Calculated properties

| Crystal | Space group | Theory | Remark | Highest optical phonon frequency at Γ [1/cm] |
|---|---|---|---|---|
| Cs2CuBrCl6 | I4/mmm | PET-OMAD-S (machine-learned potential) | without LO-TO splitting | 371 |
| Pd2PtSn2 intermetallic | Cmc2_1, No. 36 | PBEsol | without LO-TO splitting | 197 |
| Ta4FePt | P4/mcc | EAM (force field) | without LO-TO splitting | 260 |
| CaY4Rh5 | P4/mmm | SevenNet-0 (machine-learned potential) | without LO-TO splitting | 221 |
| Cd3Mg2S2Se3 | Cm, No. 8 | MACE-MPA-0+D3(BJ) (machine-learned potential) | without LO-TO splitting | 335 |
| Ga2Sn2Bi intermetallic | I4/mmm, No. 139 | PBEsol | without LO-TO splitting | 163 |
| Ir3RhIn4 intermetallic | I4/mmm, No. 139 | MACE-MPA-0 (machine-learned potential) | without LO-TO splitting | 187 |
| Co5Pd | P-3m1 | MEAM (force field) | without LO-TO splitting | 314 |
| Sn3Te2S2 | C2/m, No. 12 | PET-OMAD-S (machine-learned potential) | without LO-TO splitting | 240 |
| Fe3Co2Ni2 intermetallic | R3m, No. 160 | PET-OMat-S (machine-learned potential) | without LO-TO splitting | 293 |
| strontium silver gallium silicide SrAg2GaSi | I4mm, No. 107 | PBEsol | without LO-TO splitting | 300 |
| AuAl8 intermetallic | I4/mmm, No. 139 | EAM (force field) | without LO-TO splitting | 254 |
| Y2Sb | I4/mmm | PBEsol | without LO-TO splitting | 178 |
| Zr6FeCo5 | Cmmm | EAM (force field) | without LO-TO splitting | 255 |
| SrCa2Al | P4/mmm | PBEsol | without LO-TO splitting | 208 |
| TiV4Cr | C2/m | PBEsol | without LO-TO splitting | 280 |